Computed values

When GePbCSn in P-4m2 (-2.4% biaxial strain in the (001) plane) is calculated with PBE (remark: doubtful), the average DOS within approximately ±0.2 eV of the Fermi level is 0.220 states/eV per atom and the E_strained − E_unstrained is 6.914 meV per atom.